Calculations on InHg₂CuTe₄ in I4̄2m with r2SCAN+rVV10 yield a volume of 32.2 Å^3/atom.